Computed values

[r2SCAN meta-GGA] triclinic BrCl₃CsOV (space group P1), -2% (100) biaxial strain (remark: doubtful): orientationally averaged electronic relative permittivity ε_r,∞ = 3.358, long-wavelength index of refraction (isotropic average) = 1.832